DFT results

The reaction C6H13S* + H2O → HexSH + OH* at a full inhibitor layer of hexanethiol (bound by HexSH + OH* → C6H13S* + H2O; 4.2 per nm²) on a-HfO2 (6.7 OH/nm²) (1.19 nm² supercell) was studied in r²SCAN+rVV10 (remark: one patch of a glass that a learned potential made), where its length of the O-Hf bond created by the reaction, measured in the product equals 2.09 Å.